First-principles data

[r²SCAN] a-InGaZnO4 obtained at a quenching rate of 270 K ps⁻¹, O atom (bonded to 1 In and 2 Ga; 2.70 Å from the defect) at an O vacancy (charge +2; the missing O was bonded to 3 In and 1 Ga; nearest metals In at 2.0 Å, In at 2.2 Å, Ga at 2.8 Å, In at 2.8 Å and In at 3.5 Å) (remark: such values missed their lab check; a learned potential made the glass; the structure isn't a minimum in HSE06; includes a lasting rearrangement of the glass): NQCC C_Q for ¹⁷O = 6.35 MHz, EFG tensor asymmetry = 0.42